Calculated properties

The point defect V_Ba× in Ba₂BiSb₂ (space group No. 12) (25-atom supercell) was studied in PBEsol, where its electronic density of states near the Fermi level (within about 0.4 eV) equals 0.463 states/eV per atom.

P substituting for Se (next to 3 Hf) in HfTaSe4 (space group P-3m1) (1 in 16) was studied in rev-vdW-DF2, where its electronic density of states near the Fermi level (within about 0.4 eV) equals 0.367 states/eV per atom.